Calculated properties

- Ir(111) with one fcc-bound O atom per four top-layer Ir atoms (2×2 periodicity), surface Ir atom (bonded to 9 Ir, and to O of the adsorbate; 1.2 Å below the adsorbate-free surface's top heavy atom) beside intact adsorbed HCOOH, adsorbed at a surface density of 0.98 × 10¹⁴ per cm²: RPBE ΔSCF on r2SCAN+rVV10 geometries Ir 4f7/2 BE (vs. E_F, one-point calibration to experiment) 60.50 eV, Ir 4f7/2 binding energy shift relative to the substrate peak -0.31 eV